Calculations on Ni5Sn3 (Cmmm) with PET-OMat-S (machine-learned potential) yield a volume of 14.5 Å³/atom. With LDA, we obtain for HfCl2Br2 (P2/c, monoclinic) a volume of 27.0 Å³/atom.